Computed values

Within r2SCAN meta-GGA, Au2SnBi [Cm] is found to have an energy relative to the Pmmn order of 7.545 meV/atom.